First-principles data

A ruthenium dopant on a germanium site (Ru_{Ge}) in Bi₂Ge₃O₉ (space group P6₃/m) (1 in 6) was studied in DD-r2SCANH, where its computed largest gap near E_F equals 3.918 eV and its computed HOMO-LUMO energy gap ΔE_HL equals 3.918 eV.